Calculated properties

Q: What does r2SCAN+rVV10 give for tetragonal barium niobium oxide (Ba₂NbO₄) in No. 139?
A: The largest atomic moment is 0.29 μB, the magnetisation is 0.00 T, the size of the spin polarisation at Fermi level is 0.00 % and the lead of parallel spins over the best other order is -11 meV per magnetic atom.

Q: What does DFT (r2SCAN) give for the (51-1) surface of Ag8CdAl2 in C2/m?
A: The adsorption energy of whole H2O in r2SCAN is -0.35 eV.

Task: estimate the DFT (r2SCAN) result for tetragonal niobium antimonide (Nb₃Sb) in No. 121.
Answer: density 8.64 g/cm³, energy above competing phases 204 meV/atom, cohesive energy 5.62 eV/atom and states at Fermi level 0.54 per eV per atom
As measured, Nb3Sb (β-W, Pm-3n) has a density of 8.83 g/cm³.

Q: What does r2SCAN+rVV10 give for ZrTeSe in P3m1?
A: The bulk modulus is 30 GPa.

Task: estimate the RPBE result for the (111) surface plane of orthorhombic tantalum tungsten boride (TaWB₂) in No. 38 (remark: on the TaB side of (111), with the saddle 0.16 eV below the gas).
Answer: barrier to splitting gaseous H2O in RPBE 0.00 eV

Q: What does DFT (r2SCAN) give for the (302) surface plane of orthorhombic calcium lutetium oxide (CaLu₂O₄) in No. 62?
A: The surface energy is 1.3 J/m².

Task: estimate the hybrid DFT (HSE06) result for Dy2ZnS4 in Pnma (remark: 4f levels left out).
Answer: theoretical least direct gap 3.28 eV and theoretical band gap with spin-orbit coupling 3.24 eV
In the lab, Dy2ZnS4 (orthorhombic) shows a band gap of 3.1 eV.

Q: What does the study of adsorption in HSE06 (starting from r2SCAN+rVV10's structures) give for the (001) surface plane of tetragonal barium sulfide (BaS₃) in No. 113 (slab: large)?
A: The adsorption energy of H by HSE06 is 0.17 eV.

Task: estimate the DFT (r2SCAN) result for the (110) surface plane of eta-CCo₂Mo₄.
Answer: surface energy 3.0 J/m²

Task: estimate the DFT (r2SCAN) result for the (100) surface of Ba3Ir4In4 in I-43m.
Answer: surface energy 1.0 J/m²

Q: What does DFT (r2SCAN) give for Ba6PtTi5O18 in P3m1?
A: The bulk modulus is 131 GPa.

Task: estimate the DFT (r2SCAN) result for monoclinic yttrium palladium selenide (Y₅PdSe₄) in No. 12.
Answer: formation energy -1.8 eV per atom

Q: What does hybrid DFT (HSE06) give for orthorhombic O₂S in No. 41?
A: The theoretical band gap is 4.1 eV.

Task: estimate the DFT (r2SCAN) result for a neutral O-site vacancy in monoclinic Al₂O₇Si₂ in No. 15.
Answer: change of the net moment by a vacancy 0.00 μB

Q: What does RPBE give for the (11-21) surface of Zr6ON2 in P-31m (slab: large)?
A: The adsorption energy of H by RPBE is -1.20 eV.

Task: estimate the hybrid DFT (HSE06) result for triclinic K₂S₃Si in No. 2.
Answer: volume 28 Å³ per atom